DFT results

Calculations on a (001)-oriented NaCl-type hafnium monocarbide surface (film thickness 7.0 Å) with r²SCAN+SOC yield a near-Fermi-level density of states (DOS, window half-width ≈ 0.2 eV) of 0.142 states/eV per atom.
With PBE+D3(BJ), we obtain for BiVS2Se2 (Pm) (remark: doubtful) a near-Fermi-level density of states (DOS, window half-width ≈ 0.2 eV) of 0.217 states/eV per atom.
Calculations on the (10-10) surface of Mg3Li2Au (P-3m1) (4.0 Å film) with DFT (PBEsol) yield a near-Fermi-level density of states (DOS, window half-width ≈ 0.2 eV) of 0.470 states/eV per atom.
With DFT (PBEsol), we obtain for sodium zinc antimonide (P4/nmm, no. 129) a near-Fermi-level density of states (DOS, window half-width ≈ 0.2 eV) of 0.109 states/eV per atom.